First-principles data

## (Al2O3)0.323(B2O3)0.252(SiO2)0.315(ZnO)0.11 glass
r²SCAN results
remark: a learned potential made the glass
static dielectric constant: 5.63

## amorphous Hf40Al29Y17Sc14 oxynitride with 37% N
r²SCAN results
remark: a learned potential made the glass
static dielectric constant: 18.7

## Sb5Se95 glass (at.%)
r²SCAN results
remark: a learned potential made the glass
static dielectric constant: 9.17

## (Al2O3)0.587(SiO2)0.206(TiO2)0.206 glass
r²SCAN results
remark: a learned potential made the glass
static dielectric constant: 8.62

## (HfO2)0.54(SiO2)0.23(ZrO2)0.23 glass
r²SCAN results
remark: a learned potential made the glass
static dielectric constant: 15.4

## amorphous Ti49Al36Ge15 oxide
r²SCAN results
remark: a learned potential made the glass
static dielectric constant: 15.7

## (ZrO2)0.88(HfO2)0.05(TeO2)0.07 glass
r²SCAN results
remark: a learned potential made the glass
static dielectric constant: 24.2

## amorphous Ti47Ba21Zr18Nb14 oxide
r²SCAN results
remark: a learned potential made the glass
static dielectric constant: 21.5

## (Sc2O3)0.36(HfO2)0.529(La2O3)0.11 glass
r²SCAN results
remark: a learned potential made the glass
static dielectric constant: 20.8

## (HfO2)0.507(Nb2O5)0.204(Y2O3)0.204(SiO2)0.085 glass
r²SCAN results
remark: a learned potential made the glass
static dielectric constant: 19.7

## Si30Se32S38 glass (at.%)
r²SCAN results
remark: a learned potential made the glass
static dielectric constant: 5.19

## amorphous Hf87Al13 oxynitride with 26% N
r²SCAN results
remark: a learned potential made the glass
static dielectric constant: 22.2